DFT results

Zr3N4 (zirconium(IV) nitride) (space group #220), neutral Zr vacancy (V(Zr)), 28-atom cell, Zr-rich by r2SCAN → ΔEf 12.00 eV
Ti2GeSi3 (110) (space group #20), 17.9 Å film by PBEsol → E_surf 1.91 J/m²
Ca3GaAl2Sb (space group #44) by SevenNet-l3i5 (machine-learned potential) → incompressibility 39 GPa
MoAs2 (molybdenum diarsenide) (space group #12) by PBEsol → average distance from As to its 6 nearest neighbors 2.652 Å
SnGeO4, (100)-oriented film, about 10 Å thick ({110} on the underlying tetragonal axes), with S for the outermost O by PBEsol → work function φ 5.87 eV
GaSb (gallium antimonide) by PBEsol → elastic stiffness coefficient c11 78.45 GPa, elastic stiffness coefficient c12 36.18 GPa; vs experimental value: C11 = 88.5 GPa (cubic, 298 K), C12 = 40.2 GPa (zincblende, 300 K)
AlGaO3 (space group #2), In-on-Al substitution (In(Al)), 1 in 6 by PW91 (remark: doubtful: it includes the strain energy of another functional's geometry) → substitutional energy 4.43 eV
Si5Ge7N16 (space group #1), neutral N vacancy (V(N)) (site 16 of 16), 28-atom cell, from the pure elements by PBE (remark: doubtful) → ΔEf 3.47 eV
ZrTiS6 (space group #6) by PBE+D3(BJ) → average layer-to-layer distance 8.706 Å
ThN (thorium mononitride), (001)-oriented film, about 13 Å thick by LDA (remark: doubtful) → work function φ 2.00 eV
C11b Hf2Cu, Zr-on-Hf substitution (Zr(Hf)), 1 in 18 by PBE → a 3.187 Å, c-axis length 11.20 Å, mean distance between the dopant and its 12 nearest neighbours 3.051 Å, atomic volume change ΔΩ/Ω0 0.150 %
Ga3NAs2 (11-20) (space group #156), 3.7 Å film by PBEsol+D3(BJ) (remark: doubtful: it includes the strain energy of another functional's geometry) → E_surf 0.57 J/m²
GeSi5N8 (space group #6), Al-on-Si substitution (Al(Si)) (site 3 of 5), 1 in 10 by PET-OMat-S (machine-learned potential) → substitutional energy 0.72 eV
NbWTi2O8 (space group #8) by PBEsol (remark: doubtful: the cell isn't fully relaxed) → polycrystalline transverse sound velocity 3.496 km s⁻¹, Debye temperature ΘD from the average sound velocity 506.0 K
B6PN5, 2D slab by PBEsol → nearest-neighbor distance averaged over all atoms 1.479 Å, thickness excluding van der Waals radii 0.000 Å, a 5.253 Å, cell length b 6.955 Å, average distance from N to its 3 nearest neighbors 1.477 Å, average distance from P to its 3 nearest neighbors 1.745 Å
L12 Ni3Fe (space group Pm-3m), neutral H interstitial, 32-atom cell by LDA → maximum atomic displacement in the host lattice 0.034 Å
ZrSnS4 (space group P2/m), sheet, 1 layer by r2SCAN+D3(BJ) → nearest-neighbor distance averaged over all atoms 2.557 Å, thickness excluding van der Waals radii 2.917 Å, a 3.657 Å, cell length b 6.412 Å
TiMo7 (space group #65) by AM05 (remark: doubtful: it includes the strain energy of another functional's geometry) → formation energy -0.09 eV per atom
Heusler Ni2MnSn (space group #225) by PBE → DOS within ~0.2 eV of EF 0.648 states/eV per atom, Fermi velocity averaged over the Fermi surface 4.501 10⁵ m/s, spin polarization near the Fermi level -26.23 %, largest atomic spin magnetic moment 3.583 μ_B
Si2CGe (space group #115) by PBEsol → DOS within ~0.4 eV of EF 0.199 states/eV per atom
Zn2SiO4 (zinc silicate) (space group #122), (110) facet, 12.4 Å film by PBE → conduction band minimum below the vacuum level 5.46 eV
corundum-type indium oxide (0001), 7.3 Å film by PBE → ionisation energy 6.67 eV; vs experimental value: In2O3 (Ia-3): ionisation energy = 8.15 eV
Pb9Cd3SeS5Te6 (space group #8) by r2SCAN → ρ 7.608 g/cm³, nearest-neighbor distance averaged over all atoms 3.013 Å, a 7.554 Å, cell length b 13.09 Å, c-axis length 14.38 Å, conventional-cell β 100.1 degrees
Ga2AlP2As (11-20) (space group #156), 4.0 Å film by PBE → E_surf 0.55 J/m²